Crystal & Space group & Theory & Remark & Result \\
\hline
S4 Te2 Zr3 & P3m1 & LAK & doubtful: it includes the strain energy of another functional's geometry & E_form -1.5 eV per atom \\
As1 Ba1 O3 & R3m & r2SCAN & - & lowest ω_opt(Γ) (< 0 if imaginary) -102.6 1/cm \\